the gas-phase ligand-exchange TS for ReF6 + AlI3 → ReF5I + AlFI2 (multiplicity 2, step 2 of 2) was studied in ωB97X-D3(BJ), where its Al-F bond distance (bond that forms during the reaction) equals 1.71 Å and its Mayer bond index of the Al-F bond that the reaction creates equals 0.84.